Compound  Symmetry  System  Functional  Remark  Result
(CH3)3CNH2* + O* -> CH3C(CH2)(CH3)NH2* + OH* on W (110)  -  -  r2SCAN+rVV10//rev-vdW-DF2  the same calculation in rev-vdW-DF2 missed its lab check  reaction barrier referenced to the separately adsorbed reactants 1.48 eV
non-crystalline In–Ga–Zn oxide with [In]:[Ga]:[Zn] = 1:3:6  -  O atom (bonded to 1 In, 1 Ga and 2 Zn at 1.89 to 2.48 Å), defect-free, quenched sample 4  LAK on r2SCAN geometries  such values missed their lab check; a learned potential made the glass; the sign means little, as η is near 1  ¹⁷O quadrupole coupling constant (C_Q) -4.03 MHz
low-density non-crystalline SiO2  -  one Cl2 molecule, at one cell's bottleneck, in a ring of 10 Si and 10 O atoms, centred 2.81 Å from the nearest atom of the undisturbed glass, closest contact Cl to O 2.98 Å  transition-state theory on r2SCAN+rVV10  not checked against measurements; the glass is a bond-switching model; uncertain by an order of magnitude or more; a real film may be far more permeable  log10 P at 200 °C for that cell (dilute-gas permeability P in mol/(m·s·Pa)) -13.9; log10 P at 400 °C for that cell (dilute-gas permeability P in mol/(m·s·Pa)) -14.3; log10 P at 900 °C for that cell (dilute-gas permeability P in mol/(m·s·Pa)) -14.5
the gas-phase dissociation Ru(acac)2 → Ru(acac) + acac  -  acac: acetylacetonato  B2GP-PLYP-D3(BJ)//ωB97X-D3(BJ)  not checked against measurements; a ground state's spin is unsure  dissociation energy at 0 K 4.69 eV
TS2 (GaCl2(H2O)-SbH2 + HCl, Ga–Sb cleavage, GaSb cluster model, aq.)  -  3 further explicit waters, etchant at 1 mol/L, its parts already together, a path on which the metal first binds the new group; at this point: H transfer  B3LYP-D4/C-PCM  -  distance between the central Ga and the leaving Sb 2.627 Å; imag. freq. (abs. value) 507 cm^-1
gaseous IrO2I  -  name: iododioxoiridium  binary-encounter-Bethe (BEB) theory on Hartree-Fock orbitals with an ωB97M-V threshold  not checked against measurements; Hartree-Fock's electronic state may differ from DFT's  Maxwellian electron-impact ionization rate coefficient at T_e = 2 eV 2.7e-16 m³/s; Maxwellian electron-impact ionization rate coefficient at T_e = 3 eV 2.3e-15 m³/s; Maxwellian electron-impact ionization rate coefficient at T_e = 5 eV 1.5e-14 m³/s; Maxwellian electron-impact ionization rate coefficient at T_e = 10 eV 7.6e-14 m³/s
CH2OH(ads) → CHOH(ads) + H(ads) on the Ru(10-15) surface  -  -  harmonic transition-state theory on r2SCAN+rVV10//rev-vdW-DF2  the same calculation in rev-vdW-DF2 missed its lab check on barriers  log10 of the forward rate constant in s⁻¹ at 200 °C 9.3; log10 of the forward rate constant in s⁻¹ at 300 °C 10.1; log10 of the forward rate constant in s⁻¹ at 400 °C 10.6; 300 °C reverse rate constant per site at unit coverages, log10(k/s⁻¹) 7.0
InGaZnO4 quenched into the amorphous state at 270 K ps⁻¹  -  In atom (bonded to 5 O and 1 H; to 5 O without the defect; 1.80 Å from the defect) at interstitial H (charge -1; as H on metal; nearest metals Zn at 1.7 Å, In at 1.8 Å, Zn at 2.9 Å, Ga at 3.2 Å and In at 3.4 Å)  DFT-r2SCAN  such values missed their lab check, which had only other elements; a learned potential made the glass; usually not the lowest form at this charge; includes a lasting rearrangement of the glass; the sign means little, as η is near 1  ¹¹⁵In NMR quadrupolar coupling parameter C_Q 287 MHz; η (EFG) 0.97
non-crystalline In–Ga–Zn oxide with [In]:[Ga]:[Zn] = 3:1:1  -  O atom (bonded to 2 In and 2 Ga; 3.56 Å from the defect) at an O vacancy holding one H (charge -1; as H on metal; the missing O was bonded to 3 In; nearest metals In at 1.8 Å, In at 1.9 Å, In at 2.1 Å, Ga at 3.5 Å and In at 3.7 Å)  HSE06 on r2SCAN geometries  such values missed their lab check; a learned potential made the glass; it may ionize in a larger cell; metals trap two of the electrons, and in HSE06 such forms are almost never as stable as charge +1  ¹⁷O quadrupole coupling constant (C_Q) 3.90 MHz
O-deficient, N-doped monoclinic HfO2 (P21/c), 3.12% of anion sites holding N and 1.56% of O sites empty for charge neutrality  -  clamped to the polar phase's (111) plane at +2% biaxial strain, in its own lowest orientation, Hf32O61N2 cell  DFT-PBEsol  not checked against measurements  shortest pseudocubic lattice parameter 4.936 Å; intermediate pseudocubic lattice parameter 5.106 Å; longest pseudocubic axis 5.299 Å
Cu(111) (clean surface)  -  reaction [C4H10O3P]* + Ru(tmm)(CO)3 → [C4H10O3P]Ru(tmm)(CO)2* + CO (Ru(tmm)(CO)3 = tricarbonyl(trimethylenemethane)ruthenium) at a full inhibitor layer of butylphosphonic acid (bound by BuPO3H2 → PC4H10O3* + ½ H2; 5.4 per nm²), 1.48 nm² cell, gas at 10 Pa  transition-state theory on r2SCAN+rVV10  not checked against measurements; from a constrained structure, not a true saddle; the final products' energy is unknown; with estimated vibrations  log10 of net reaction events per site per second at 150 °C, disregarding competing reactions -64.6; log10 of net reaction events per site per second at 250 °C, disregarding competing reactions -52.4; log10 of net reaction events per site per second at 350 °C, disregarding competing reactions -44.1
the gas-phase reaction Nb((CH3)3CN)(N(CH3)2)3 → Nb((CH3)3CN)(CH3NCH2)(N(CH3)2) + HN(CH3)2  -  -  optB88-vdW//PBE0-D3(BJ)  not checked against measurements  ΔH_r(T = 298 K) 228.9 kJ mol⁻¹
adsorbed WF6 on bare Ta(110)  -  coverage 0.81 per nm², reacted: split into WF4 (on Ta) and 2 × F (on Ta), 2 W-F bonds opened  rev-vdW-DF2  the same calculation in r2SCAN+rVV10 missed its lab check; other products may be lower  reactive adsorption energy from the gas (negative if exothermic) -5.14 eV
silicon-I  -  defect pair of a F interstitial defect and a substitutional B impurity, charge 0, atom: Si with 1 F at 1.77 Å, 1 B at 2.01 Å and 2 Si at 2.37 Å, 1.8 Å from the defect  HSE06 ΔSCF on r2SCAN geometries  such values missed their lab check; one k-point can split like atoms by about 0.3 eV; the frozen core may make Si's shifts 10 to 20% too large  Si 2p core-level shift relative to the perfect crystal 1.27 eV
[La(OH)(H2O)7]2+ in water  -  dodecahedral, singlet  B3LYP-D4/C-PCM with no outer waters  -  length of the O–H bond to the most positive H atom 0.970 Å; zero-point energy (ZPE) 459.0 kJ mol⁻¹; coordination number of the La center 8
Al2O3(0001) (α phase, clean surface)  -  ordered monolayer of the thiol C12H23F3S (R-SH → RS* + H*, R = 12,12,12-trifluorododecyl, H* on a surface anion), 3.83 molecules per nm², 3 per cell  optB88-vdW on rev-vdW-DF2 geometries  this kind of calculation missed its lab check; such changes were mostly too negative; includes a rearrangement of the surface; a surface atom has sunk, which raises the work function, and another form may be as low  work function shift ΔΦ on coating (vacuum-level step, excluding band bending) 3.37 eV
single Ca atom on freestanding pristine monolayer MoS2 in the 1H phase  -  -  HSE06+rVV10 on r2SCAN+rVV10 geometries  the same calculation in r2SCAN+rVV10 missed its lab check  binding energy at the global-minimum site with respect to the free atom, positive if bound 1.55 eV; transition-state energy relative to the isolated atom, for passage through the sheet 4.58 eV
H interstitial in amorphous In-Zn-O (In:Zn = 1:1)  -  mean over sites  DFT-HSE06  a learned potential made the glass; not checked against measurements; the RPA puts such levels lower in energy; some of its traps are shallow in r2SCAN, and may ionise in a larger cell  E_c − ε(-/+) -0.96 eV; (+1/-1) charge transition level below the conduction band minimum, after any downhill hop in each charge state -0.96 eV; depth of the (+1/-1) level below the conduction band edge with only the hydride included in charge state -1 -1.21 eV
non-crystalline In–Ga–Zn oxide with [In]:[Ga]:[Zn] = 10:1:1  -  O atom (bonded to 4 In; 2.93 Å from the defect) at an O vacancy holding one H (charge +1; as H on metal; the missing O was bonded to 4 In; nearest metals In at 2.2 Å, In at 2.2 Å, In at 2.3 Å, In at 2.3 Å and In at 3.4 Å)  LAK on r2SCAN geometries  such values missed their lab check; a learned potential made the glass  ¹⁷O quadrupole coupling constant (C_Q) 1.13 MHz
tetragonal AlIr5Mg2B2  P4/mbm  r2SCAN structure  LAK + Boltzmann transport with a constant mean free path  the same calculation in r2SCAN missed its lab check; a component's sign depends on the scattering that is assumed; so anisotropic that a polycrystal's value can lie far from the mean  ordinary Hall effect (OHE) coefficient in a weak a-axis magnetic field at 295 K (negative for electrons) 3.26 ×10⁻¹⁰ m³/C; low-field ordinary R_H (295 K, H ∥ c) -0.369 ×10⁻¹⁰ m³/C; directional mean of the ordinary Hall coefficient for ω_cτ ≪ 1 at 295 K (R_H < 0 for electrons) 2.05 ×10⁻¹⁰ m³/C
zincblende Al0.67Sc0.33N with 12.5% In cation substitution  -  stress-free, one quasi-random Al26Sc16In6N48 cell  DFT-r2SCAN  not checked against measurements  ΔE vs. wurtzite (B4) 93.5 meV per formula unit
short-circuited Ru(0001)/Hf0.5Zr0.5O2(111)/Ru(0001) capacitor with a polar Pca2_1 film  -  6 cation planes thick, ordered alloy, hcp Ru strained to fit the film, abrupt single-domain model, polarization counted from cubic fluorite, with 1/2 O removed and 1/2 N added for each outermost cation at its top interface, polarized toward the top interface  PBEsol with a finer k-mesh on r2SCAN+rVV10 geometries  not checked against measurements; includes any change in the interface's reconstruction  energy change from the stoichiometric interface (relative to O2 and N2 at 0 K, uncorrected) 1.72 eV per O replaced
gaseous tetramethoxozirconium (Zr(OMe)4)  -  Zr atom (bonded to 4 O), isolated molecule  RPBE ΔSCF on r2SCAN+rVV10 geometries  its lab check passed, but lacked some of these elements; less sure for a transition metal in a compound  zirconium 3d5/2 core-electron binding energy shift (ΔCEBE) from Zr bonded to 4 Cl in gaseous ZrCl4 -2.35 eV
SiH3(NMe2) adsorbed on amorphous HfO2 with 6.7 F per nm²  -  coverage 0.84 per nm², intact  HSE06-D3//r2SCAN+rVV10  not checked against measurements; one small patch, and a learned potential made the glass; the surface is metastable, as it has a lower form  E_ad (negative values indicate attraction to the surface) -1.43 eV